r²SCAN+rVV10 on r²SCAN geometries predicts that brittle cleavage parallel to the (01-11) crystallographic plane of SiO2 (silica) in P3121 (α-quartz structure, with a stepped cut in a cell of 7.31 × 9.83 Å at 110°) (remark: not checked against measurements; the slab may have begun to change phase, so it may depend on the thickness; the clean faces are a reconstruction, which may need heat to form; may depend on the slab's thickness; the indices depend on the axes' setting, which may be turned 180° about c from the usual one) has a relaxed work of separation (both faces together, for the lowest structure found in r2SCAN) of 2.48 J/m².
PBEsol on rescaled r²SCAN geometries gives (100) cleavage through a layer of substitutional Cd on Cu sites in Cu (copper) in Fm-3m (Γ_Cd = 3.92 nm⁻² (1 per 4 primitive 2D cells), cell charge q = 0, cleaved between atomic planes spaced by 1.79 Å) (remark: not checked against measurements) a relaxed work of separation (both faces together) of 3.00 J/m².
RPBE on rescaled PBEsol geometries gives brittle cleavage parallel to the (01-12) crystallographic plane of Co (cobalt) in P63/mmc (cleaved between atomic layers spaced 0.97 Å apart) (remark: not checked against measurements) a relaxed work of separation (both faces together, in the 1×1 cell) of 4.53 J/m², a rigid work of separation (both faces together, unrelaxed) of 4.65 J/m² and a peak traction (in rigid separation, estimated at PBEsol's peak opening) of 29.3 GPa.
DFT-r2SCAN predicts that brittle cleavage parallel to the (001) crystallographic plane of TiGe2 (titanium digermanide) in Fddd (C54-type structure, setting with b < a < c, cleavage between layers 2.19 Å apart, mixed Ti/Ge termination on both faces) (remark: not checked against measurements; the slab may have begun to change phase, so it may depend on the thickness) has a relaxed work of separation (both faces together, in the 1×1 cell) of 3.31 J/m².